Calculated properties

In2(C2O4)(SeO3)2·4H2O [P-1] / r²SCAN+rVV10 / calculated band gap: 3.9 eV
NaMgBO3 [C2/c] / r2SCAN / magnetic moment: 0.0 μB/atom
Cs3AgGe4 [Pmmn], temperature: 300 / r2SCAN / share of the heat-carrying phonons' scattering that is by four-phonon collisions at 300 K by the Boltzmann equation in r2SCAN: 16 % / free path beyond which half of the heat is carried at 300 K by the Boltzmann equation in r2SCAN: 6.7 nm
Pb(SCN)2 [C2/c] / r2SCAN / formation energy: 0.1 eV/atom [observed: formation enthalpy = 115.06 kJ/mol]
CsCuCdS2 [P3m1] / r²SCAN+rVV10 / density: 5.07 g/cm³ / cohesive energy: 3.30 eV/atom
K2HgSnS4 [I-42m] / r2SCAN / formation energy: -0.9 eV/atom
MoO3·H2O [Cmc2_1] / r²SCAN+D4 / density: 3.65 g/cm³ / energy above competing phases: 10 meV/atom [observed: H2MoO4 (phase not stated): density = 3.11 g/cm³]
Re2PtC [P-6m2] / r2SCAN / magnetic moment: 0.0 μB/atom
Hf4Nb5H7 [I4mm] / r²SCAN, from the Fermi surface / mean plasma frequency: 4.55 eV
LuAlC [Cmcm] / r²SCAN+rVV10 / lowest plasma frequency of any direction: 2.33 eV / highest plasma frequency of any direction: 3.54 eV / root-mean-square Fermi velocity: 6.55 10⁵ m/s / resistivity times mean free path: 40.8 10⁻¹⁶ Ω m² / resistivity times mean free path, along the best axis: 29.6 10⁻¹⁶ Ω m² / resistivity times mean free path, along the worst axis: 53.7 10⁻¹⁶ Ω m²
Sr2GaSn [Amm2] / r2SCAN / volume: 33 Å³/atom
Li3BaCu2Al2 [R-3m] / a learned potential, on a structure that the potential relaxed and DFT didn't / volume by a learned potential, on a structure that it relaxed and DFT didn't: 20.12 Å³ per atom / formation energy by a learned potential, on a structure that it relaxed and DFT didn't: -0.057 eV per atom / energy above rivals by a learned potential, on a structure that it relaxed and DFT didn't: 109 meV per atom
LiGa2Al2 [I4/mmm] / r2SCAN / resistivity at 300 K: 7 μΩ cm
wurtzite ZnO [P6_3mc] / an optimally tuned hybrid with spin-orbit coupling / calculated band gap: 3.2 eV [observed: band gap = 3.2 eV (wurtzite)]
Si4OCl4 [P2/m] / r²SCAN+D4 / calculated Kane energy of the transition across the least direct gap: 1.88 eV
Na2Tl2P2S6 [C2/m] / r²SCAN+rVV10 / formation energy: -0.7 eV/atom